Task: estimate the PBEsol result for trigonal MnYCsBr6 [P312] (remark: without LO-TO splitting).
Answer: highest phonon wavenumber at q = 0 (without LO–TO splitting) 213 cm^-1

Q: What does PBEsol give for hexagonal WTa2N3 [P-6m2] (remark: without LO-TO splitting)?
A: The highest phonon wavenumber at q = 0 (without LO–TO splitting) is 587 cm^-1.